Computed values

## monoclinic Mg2Cd3ZnSe6 (Cm), Al-for-Cd substitution (AlCd) (site 2 of 3), 1/9 substitution
r2SCAN results
unit-cell parameter a: 15.60 Å
lattice constant b: 4.256 Å
unit-cell parameter c: 10.07 Å
average nearest-neighbor distance at the 4-coordinate dopant site: 2.439 Å
relative change in mean atomic volume: -0.231 %